Computed values

- amorphous SiO2 film surface with an areal OH density of 4.1/nm², reaction [C5H13O2Si]* + Ru(chd)(CO)3 → [C5H13O2Si]Ru(chd)(CO)2* + CO (Ru(chd)(CO)3 = tricarbonyl(1,3-cyclohexadiene)ruthenium) at a full inhibitor layer of trimethoxy(propyl)silane (bound by Si(nPr)(OMe)3 + H* → SiC5H13O2* + CH4O; 2.8 per nm²), 1.45 nm² cell, gas at 10 Pa: transition-state theory on rev-vdW-DF2//r2SCAN+rVV10 (remark: not checked against measurements; an unconfirmed saddle; one patch of a glass that a learned potential made; the slab has a lower form; with estimated vibrations) Arrhenius activation energy of the reaction from the adsorbed state (250 °C) 2.02 eV, log10 of the rate constant of the reaction from the adsorbed state in s⁻¹ (250 °C) -5.5, log10 of the reverse rate constant in s⁻¹ (250 °C) 8.3, log10 of the reaction probability per collision (250 °C) -19.6
- a-Si3N4 with an areal density of 4.3 per nm² for NH2 and 4.3 per nm² for NH, reaction [C2HN3]H* + RuO4 → [C2HN3]ORuO2(OH)* at a full inhibitor layer of 1,2,4-triazole (bound by triazole + NH2* → C2H2N3* + NH3; 3.4 per nm²), less one molecule per cell,, 1.16 nm² cell, gas at 10 Pa: transition-state theory on HSE06-D3(BJ)//r2SCAN+rVV10 (remark: not checked against measurements; its edge-sharing tetrahedra may be unusually reactive; one patch of a glass that a learned potential made; the slab has a lower form; with estimated vibrations) Arrhenius activation energy of the reaction from the adsorbed state (250 °C) 1.00 eV, log10 of the rate constant of the reaction from the adsorbed state in s⁻¹ (250 °C) 2.2, log10 of the reverse rate constant in s⁻¹ (250 °C) -14.5, log10 of the reaction probability per collision (250 °C) -8.3